Computed values

C18H12ClN3O3 [P-1] by vdW-DF2 => E<sub>f</sub> -0.22 eV per atom
Ga<sub>2</sub>BAs<sub>2</sub>Sb [No. 156] by PET-OMAD-S (machine-learned potential) => average volume per atom 21.1 Å³ per atom
ordered Ga<sub>0.4</sub>Al<sub>0.6</sub>P<sub>0.2</sub>As<sub>0.8</sub> [No. 44], same cell size and shape as In<sub>2</sub>Al<sub>3</sub>PAs<sub>4</sub> by r²SCAN => mean NN distance 2.504 Å, mean distance between the gallium site and the 4 closest atoms 2.514 Å
WGaBr6 [F-43m], on the lattice of WGaCl6 by GGA-PBEsol => average DOS within approximately ±0.2 eV of the Fermi level 0.583 states/eV per atom
silver tetrachloroaurate [No. 12], +3% strain applied along the [001] axis by evGW0@r2SCAN => calculated band-gap energy 3.13 eV
thallous selenide [No. 164], same cell size and shape as In<sub>2</sub>Se by optPBE-vdW => bulk modulus K 34 GPa
boron monoselenide [No. 166], at 2 GPa by HSE06+D3 => average volume per atom 15.4 Å³ per atom
C5H10N10O2 [P-1], at 1 GPa by rVV10 (remark: doubtful) => harmonic mean of the directional hole effective masses 5.280 m0
caesium iodate [No. 160], -2.4% (0001) biaxial strain by PBEsol+D3(BJ) => lowest zone-centre optic mode frequency (negative when imaginary) 93.50 1/cm
Au<sub>3</sub>In<sub>2</sub> [No. 166] by HSE => calculated band-gap energy 0.00 eV
Ta<sub>4</sub>VPd [No. 38], +2% strain applied along the [100] axis by SOGGA => average DOS within approximately ±0.2 eV of the Fermi level 0.939 states/eV per atom, ΔE vs. the undeformed cell 3.015 meV atom⁻¹, uniaxial tensile stress (negative in compression) 2.962 GPa
TiNb2 [Cmcm], +1% biaxial strain in the (100) plane by SevenNet-l3i5 (machine-learned potential) => ΔE vs. the undeformed cell 1.181 meV atom⁻¹, average in-plane stress (tensile positive) 1.046 GPa
SiN<sub>2</sub> [No. 205], +1.2% strain applied along the [001] axis by mBEEF (remark: doubtful) => harmonic mean of the directional hole effective masses 0.708 m0
NaCd<sub>2</sub>InS<sub>4</sub> [No. 8] by HSE12 => strong-absorption edge at α = 10 × 10⁴ cm⁻¹ 3.944 eV, 589 nm reflectivity 14.58 %, real refractive index (589 nm) 2.236, extinction coefficient at 589 nm 0.000, real refractive index (193 nm) 2.312, extinction coefficient at 193 nm 1.087
Mo<sub>3</sub>Cr<sub>2</sub> [No. 123], +2.4% strain applied along the [001] axis by MN12-SX => average DOS within approximately ±0.2 eV of the Fermi level 0.242 states/eV per atom
CoCl3 [P-31m] by LDA => average volume per atom 19.1 Å³ per atom